DFT-LDA gives Li2CdSiO4 in C2221 an electron band mass of 0.48 m_0.